Simulation summary

We ran r²SCAN on Ir substituting for Al at the Σ3 (112)[1-10] symmetric tilt grain boundary in IrAl with the CsCl structure (one antisite atom per 0.88 nm²) (remark: not checked against measurements) and found that its energy of the solute at its most stable segregation site minus that on a substitutional site in bulk IrAl is -1.69 eV.